Computed values

[r²SCAN] Ta5Mn4Ni in P4/mmm, tetragonal, +1% (001) biaxial strain: unit-cell parameter a = 3.082 angstrom, c-axis length = 15.06 angstrom, density ρ = 13.73 g/cm³, average nearest-neighbor distance = 2.642 angstrom, shortest center-to-vertex distance in the Ta coordination polyhedron = 2.628 angstrom, distance from tantalum to the furthest atom in its first coordination sphere = 2.662 angstrom